Calculated properties

[GGA-PBEsol] La4CuZn (space group P4/mmm): volume = 27 Å³/atom
[HSE] CoPdSn₂ (space group P3̄m1): lowest optical phonon at the zone centre (negative if imaginary) = 139.4 cm⁻¹
[r²SCAN] MgScPt (space group Cmcm), ε_biax = -3% in the (001) plane: longest distance from Pt to its first shell of neighbours = 2.992 Å, strain normal to the (001) plane = 3.437 %
[optB88-vdW] SrCd₂As₂ (space group R3̄m): formation energy = -0.5 eV/atom
[r2SCAN+rVV10] In5As3SO2 (space group Pmm2): volume = 26 Å³/atom
[HSE] Mg₂Hg₄Se₅S (space group Cm): density = 6.375 g/cm³, mean distance to the nearest neighbour = 2.564 Å, lattice constant a = 7.404 Å, lattice constant b = 12.84 Å, lattice constant c = 7.004 Å, β of the conventional cell = 90.02 °
[GGA-PBEsol] CsRbLi2Zn2O4 (space group C222): mean electron effective mass = 0.32 m_e
[PET-OMat-S+D3(BJ) (machine-learned potential)] Ba₃Se₂Te (space group P3̄m1): bulk modulus = 36 GPa